formula	space group	system	method	remark	result
clean GaN(10-10) surface after uptake of 12.2 H atoms/nm²	-	reaction H(g) → H(surface), periodic surface cell, 0.99 nm² in area	HSE06//r2SCAN+rVV10	not checked against measurements	average reaction energy from zero to this coverage -3.21 eV
beta-Ga2O3	C2/m	Te on O's site, charge +2, on the O site with 3 Ga at 1.84 to 1.94 Å	r2SCAN	-	Bader effective charge of an individual O atom at a distance of 2.0 Å from the defect center -1.20 e; Bader effective charge of an individual Ga atom at a distance of 2.5 Å from the defect center 1.81 e; Bader effective charge of an individual Ga atom at a distance of 2.6 Å from the defect center 1.81 e; Bader effective charge of an individual Ga atom at a distance of 2.7 Å from the defect center 1.88 e; Bader effective charge of an individual O atom at a distance of 2.8 Å from the defect center -1.29 e; Bader effective charge of an individual O atom at a distance of 2.9 Å from the defect center -1.30 e
amorphous In-Ga-Zn oxide (In:Ga:Zn = 2:1:3)	-	Zn atom (bonded to 4 O; 3.93 Å from the defect) at an O vacancy (charge 0; the missing O was bonded to 2 In and 2 Zn; nearest metals Zn at 1.4 Å, In at 1.8 Å, Zn at 1.9 Å, In at 2.5 Å and In at 3.5 Å)	r2SCAN	not checked against measurements; a learned potential made the glass; with the core hole its sign may differ	initial-state Zn 1s core-level binding energy shift relative to the Zn average in the defect-free film 0.03 eV; initial-state Zn 1s core-level binding energy shift relative to the same atom in the defect-free structure -0.14 eV
CH3CH2I* dissociation to CH2CH2I* + H* on I/Rh(111) with 5.0 I atoms/nm²	-	slab area 1.01 × 10⁻¹⁴ cm² per cell	r2SCAN+rVV10//rev-vdW-DF2	the same calculation in rev-vdW-DF2 missed its lab check on clean surfaces' barriers; an adsorbed state may be short-lived; the slab's lower magnetic state isn't used	reverse reaction barrier with respect to separately adsorbed products 0.53 eV
CuAu-type InGaAs2	-	substitutional Pt impurity at the Ga site (Pt_Ga), ordered alloy, ground-state structure in each charge state	r2SCAN	one charge would lose its carrier to a band; not checked against measurements	(0/-) acceptor level above the valence band 0.36 eV; linear pressure coefficient of ε(0/-1) − E_VBM -2 meV/GPa; pressure coefficient of the (0/-1) transition level relative to the conduction band, as depth below the CBM 98 meV/GPa
hydroxylated α-cristobalite SiO2(101) (single silanols, 4.9 OH/nm²)	-	band of the rock of CH3 bonded to C (mixed with the twist of CH2 bonded to C and Zn; the higher in wavenumber of 2 such; one mode per cell) at the reacting site after the step O-SiMe3* + ZnEt2 → O-ZnEt* + SiMe3Et (earlier: SiMe3(NMe2) binds at O-H and loses NMe2 as HNMe2), computational cell 1.6 nm² in area	PBEsol	not checked against measurements; the product may have lower forms	I_IR per cell (E ⊥ surface) 0.2 km/mol
Ru(C2H5)Cp(CO)2* → Ru(CH3CH)Cp(CO)2* + H* on Ru(0001) precovered with 5.0 C2H5 per nm²	-	slab area 1.59 × 10⁻¹⁴ cm² per cell	harmonic transition-state theory on optB88-vdW//rev-vdW-DF2	the same calculation in rev-vdW-DF2 missed its lab check on clean surfaces' barriers; the layer rearranges into a higher form than its reference, and a lower one may exist; the search may have missed a lower arrangement of the layer; may be too fast, as any rise to the separated fragments isn't counted	log10 k_fwd (s⁻¹) at 200 °C 7.2; log10 k_fwd (s⁻¹) at 300 °C 8.3; log10 k_fwd (s⁻¹) at 400 °C 9.1
cubic yttrium oxide	Ia-3	interstitial Au diffusion, path: the lowest for long-range travel, charge -1	r2SCAN	a rival form or path lies close; not checked against measurements	activation energy for migration under hydrostatic strain, volume change -1.5% 1.549 eV; activation energy for migration under hydrostatic strain, volume change +1.5% 1.625 eV; diffusion barrier with -2% equibiaxial strain applied in the (001) plane (most favourable orientation) 1.283 eV; diffusion barrier with +2% equibiaxial strain applied in the (001) plane (most favourable orientation) 1.524 eV; minimum hopping barrier among orientations at ε = -1% under uniaxial stress σ ∥ [110] 1.576 eV; minimum hopping barrier among orientations at ε = +1% under uniaxial stress σ ∥ [110] 1.590 eV